Compound & Symmetry & System & Theory & Remark & Result \\
\hline
Ru at the [-111] Σ13 (431) symmetric tilt grain boundary in fcc Cu & - & one solute atom per 0.98 nm² & RPBE & only its sign in r2SCAN was checked against measurements & effect of solute on work of separation, per solute atom, Rice-Wang (positive = cohesion-enhancing, negative = embrittling), without solute rearrangement to other surface sites 0.47 eV \\
amorphous In-Ga-Zn oxide (In:Ga:Zn = 5:1:6) & - & O vacancy (charge +1; the missing O was bonded to 1 In, 1 Ga and 2 Zn; nearest metals Ga at 1.7 Å, Zn at 1.8 Å, Zn at 2.0 Å, In at 2.6 Å and Zn at 3.3 Å) & HSE06 on r2SCAN geometries & not checked against measurements; a learned potential made the glass; this form is never the stable one in HSE06 & standard deviation of the full EPR spectrum due to In, Ga and H hyperfine splittings 24.7 mT; root-mean-square width of the entire electron spin resonance spectrum arising from indium, gallium and hydrogen hyperfine interactions (neglecting the nucleus that broadens it most) 5.7 mT; spin PR (fraction of the ~160-atom supercell) 0.071 \\
molybdenum nitride Mo$_{2}$N & No. 141 & free-standing 0.64 nm thick (100) film, 3 atomic layers, 300 K, current along [001] & PBEsol + non-self-consistent spin-orbit coupling on rescaled r2SCAN geometries & not checked against measurements & ballistic Landauer conductance per unit width at μ − E$_{F}$ = -0.2 eV 3.63 G₀/nm; ballistic Landauer conductance per unit width at μ − E$_{F}$ = -0.1 eV 3.91 G₀/nm; ballistic Landauer conductance per unit width at μ − E$_{F}$ = +0.1 eV 3.33 G₀/nm; ballistic Landauer conductance per unit width at μ − E$_{F}$ = +0.2 eV 5.08 G₀/nm \\
freestanding (001)-oriented HfO$_{2}$ thin film 8 cation layers thick, cut from the ferroelectric orthorhombic Pca2_1 phase & - & polar axis c, with 1 × (F⁻ added on the positive face and O replaced by F on the negative face) per 26 Å² cell & r2SCAN+rVV10 & not checked against measurements & average nearest-neighbour bond length in cation plane 1 starting from the polarisation's positive face 2.059 Å; average nearest-neighbour bond length in cation plane 2 starting from the polarisation's positive face 2.138 Å; average nearest-neighbour bond length in cation plane 3 starting from the polarisation's positive face 2.132 Å; average nearest-neighbour bond length in cation plane 4 starting from the polarisation's positive face 2.132 Å; average nearest-neighbour bond length in cation plane 5 starting from the polarisation's positive face 2.131 Å; average nearest-neighbour bond length in cation plane 6 starting from the polarisation's positive face 2.132 Å \\
the fourth intermediate in the aqueous cleavage of the Si-O bond of Si(NH2)3-OSiH3 (a cluster model of silicon oxynitride) by water (helped by H3PO4) & - & 3 further explicit waters, etchant at 1 mol/L, associative path; at this point: adduct & ωB97M-V/SMD//B3LYP-D4 & - & bond order (Wiberg) of the Si–O linkage to the departing fragment 0.72; central Si atomic charge (IAO) 1.84 e; leaving-oxygen IAO charge -1.01 e \\
the reaction Ir(EtCp)(CO)2* + O* → Ir(EtCp)(CO)* + CO2* on Ir(111) & - & - & optB88-vdW//rev-vdW-DF2 & the same calculation in rev-vdW-DF2 missed its lab check; only an estimate, as no saddle converged & activation energy relative to the separately adsorbed reactants 0.58 eV \\
Ge(100)-(2×1) surface with every surface dimer terminated by one Cl per atom & - & etch step (*Ge)2(*GeCl)GeCl + HCl(g) → (*Ge)(*GeCl)GeCl2 + *GeH (HCl breaking the Ge-Ge back bond), 1.28 nm² cell & RPBE//r2SCAN+rVV10 & r2SCAN+rVV10 missed its lab check on barriers & E$_{a}$ from the adsorbed state 2.09 eV; ΔE$_{TS}$ (relative to the separated reactants) 2.15 eV; activation energy of the reverse reaction 1.09 eV; overall barrier height, max(E$_{j}$ − E$_{i}$) for state j after state i 2.15 eV \\
clean GaP(001)-2×4 with mixed dimers & - & reaction InCl(g) → InCl* (adsorption of a growth species), 2.36 nm² cell & rev-vdW-DF2//r2SCAN+rVV10 & not checked against measurements & adsorption energy (negative if bound) -1.22 eV \\
amorphous mixed oxide of indium, gallium and zinc in the atomic proportions 1:3:2 & - & O atom (bonded to 1 Ga and 3 Zn; 3.47 Å from the defect) at interstitial H (charge +1; as a hydroxyl; nearest metals Ga at 2.4 Å, Zn at 2.5 Å, Zn at 2.8 Å, Zn at 2.9 Å and Zn at 2.9 Å) & HSE06 on r2SCAN geometries & such values missed their lab check; a learned potential made the glass & ¹⁷O quadrupole coupling C_Q (eQV_zz/h) -2.72 MHz \\
α-quartz SiO$_{2}$ & No. 154 & O vacancy defect adjacent to Si-site Sn ($\mathrm{Vac_{O}}$–$\mathrm{Sn_{Si}}$), net spin 0 μB at charge 0 and 1 μB at charge -1 & DFT (r2SCAN) & such energies were too low in their lab check & optical ionization energy (vertical) for electron detrapping from charge -1 2.77 eV; E$_{em}$ for hole capture at q = -1 (vertical, if radiative) 3.84 eV \\
ordinary bond between two C atoms close to where SiO$_{2}$ meets the polar faces of 4H-SiC (interface model 4) & - & 1.1 Å into the 4H-SiC from interface 1, the Si face, (0001), of 4H-SiC against SiO2, total charge 0, reaction: C-C + HCl → C-Cl + H-C & RPBE + transition-state theory with a kT/h prefactor & one path at one site in one model; not checked against measurements & log10(k$_{f}$/s⁻¹) with zero-point energy correction at 125 °C -43.7; log10(k$_{f}$/s⁻¹) with zero-point energy correction at 400 °C -20.4 \\
gas-phase dissociation MoCpF2 → MoF2 + Cp & - & - & ωB97M-V//ωB97X-D3(BJ) & not checked against measurements; a ground state's spin is unsure & D_0 3.57 eV \\
bulk SnF4 & I4/mmm & etch reaction SnF4(s) + 2 CH4(g) → SnF2(CH3)2(g) + 2 HF(g) & HSE06-D3(BJ)//r2SCAN+rVV10 & only r2SCAN+rVV10 has a lab check's verdict & overall energy of reaction per atom etched 2.52 eV \\
reaction Al(CH3CH(CH2)CH3)2(CH2CHCH2)* → Al(CH3CH(CH2)CH3)2* + CH2CHCH2* on Al/Ni-terminated NiAl(110) & - & - & r2SCAN+rVV10//rev-vdW-DF2 & this method puts whole depositions too far uphill & energy change of the surface reaction, each species adsorbed on its own -0.26 eV \\
gallium nitride GaN & - & Ga-site Sr ($\mathrm{Sr_{Ga}}$), net spin 2 μB at charge +1 and 1 μB at charge 0 & DD-r2SCAN & - & ΔQ (+1/0) 2.30 amu^½ Å; maximum atomic displacement between charge states +1 and 0 0.15 Å \\
reaction WHCp2* → WH(Cp)* + (Cp)* on W(110) & - & - & r2SCAN+rVV10//rev-vdW-DF2 & the same calculation in rev-vdW-DF2 missed its lab check & E$_{a}$ from the adsorbed reactant 0.22 eV \\